First-principles data

r²SCAN gives the (114) surface plane of ZrCr2 (I41/amd) a specific surface energy of 1.97 J/m². r2SCAN+rVV10 predicts that the (132) surface of Rb2Cu3Se3 (Cmcm) has a specific surface energy of 0.29 J/m². r²SCAN gives the (100) surface of CsB2PO6 (C2/c) a specific surface energy of 0.33 J/m². r²SCAN predicts that the (121) surface of Sr2PtAs2 (Immm) has a specific surface energy of 0.68 J/m². r2SCAN+rVV10 gives the (0001) surface of K3LiCuSiAs3 (P-6) a specific surface energy of 0.59 J/m². r2SCAN+rVV10 gives the (01-12) surface plane of W5Mo (P-3m1) a specific surface energy of 3.84 J/m². r²SCAN gives the (101) surface of NaCd2InS4 (I-42m) (remark: perhaps lowered by a distortion) a specific surface energy of 0.48 J/m². r²SCAN gives the (001) surface plane of Cu2In3Sn (Fmm2) a specific surface energy of 0.59 J/m². r²SCAN predicts that the (110) surface of Li2CuIn2AlTe6 (I-42d) has a specific surface energy of 0.35 J/m². r2SCAN+rVV10 predicts that the (001) surface plane of Ag3TaS4 (I-42m) has a specific surface energy of 0.31 J/m². r²SCAN predicts that the (131) surface plane of La2ThSc3Bi4Sb2 (C2/m) has a specific surface energy of 0.54 J/m². r2SCAN+rVV10 gives the (32-1) surface plane of Ga3OCl5 (P-1) a specific surface energy of 0.16 J/m².